First-principles data

formula	symmetry	system	functional	result
LiMgPdAgSb2	Pmm2, no. 25	-	r2SCAN+rVV10	bulk modulus B0 72 GPa
Sn4AsSe3	R-3m, no. 166	-	r2SCAN+rVV10	formation energy -0.33 eV per atom
K2AlOHF5	P2, no. 3	-	r²SCAN	computed electronic band gap 5.77 eV
Ga2OF4	P-1, no. 2	-	r²SCAN	average volume per atom 10.7 Å³/atom
Ga3GeTe2	R3m, no. 160	-	r2SCAN+rVV10	mass density 5.39 g/cm^3; energy above the convex hull of competing phases 76 meV atom⁻¹; E_coh 3.24 eV per atom; Fermi-level density of states 0.24 per eV per atom
V2CH	P3m1	-	PBEsol	square-wire resistivity ρ (w = 8 nm, T = 300 K) 23.0 μΩ·cm
(101)-oriented CaB2C2 surface	I4/mcm, no. 140	-	r²SCAN	surface energy γ 1.49 J m⁻²
Sc3ON	R-3	(11-26) surface	r²SCAN	work function 2.72 eV
Na2Cd3SnO6	P3_112, no. 151	-	r²SCAN	shear modulus G 55 GPa; elastic modulus 142 GPa
AgGaGe2P4	I-42m, no. 121	-	r²SCAN	formation energy -0.12 eV per atom
Y3AlB	Pm-3m, no. 221	-	PBEsol	mass density 4.16 g/cm^3; energy above the convex hull of competing phases 211 meV atom⁻¹; Fermi-level density of states 1.18 per eV per atom
NdCu3Al4O12	Im-3, no. 204	-	r2SCAN+U	mass density 5.75 g/cm^3; energy above the convex hull of competing phases 16 meV atom⁻¹
Li2CaSiTe4	I-42m, no. 121	-	r2SCAN+rVV10	mass density 4.32 g/cm^3; energy above the convex hull of competing phases 44 meV atom⁻¹; E_coh 3.45 eV per atom
Rb7Hf2Re3O12(BO3)4	P-1, no. 2	no spin	r²SCAN	mass density 4.45 g/cm^3; E_coh 5.78 eV per atom
ZnInSbTe	Pca2_1, no. 29	temperature: 300	r²SCAN	maximum directional lattice thermal conductivity at 300 K from the Boltzmann transport equation with r2SCAN 7.06 W m-1 K-1; lattice contribution to the thermal conductivity at 300 K (directional average, single isotope per element, r2SCAN + BTE) 6.72 W m-1 K-1; fractional four-phonon contribution to the inverse lifetime of heat-carrying phonons at 300 K from Boltzmann transport theory at the r2SCAN level 14.2 %; κ-weighted median phonon MFP (r2SCAN, BTE, 300 K) 160.9 nm; κL along a at 300 K (BTE, r2SCAN) 6.41 W m-1 K-1; κ_lat,b (300 K, BTE, r2SCAN) 6.46 W m-1 K-1
BONH2	P212121	(120) surface	r2SCAN+rVV10	surface energy γ 0.22 J m⁻²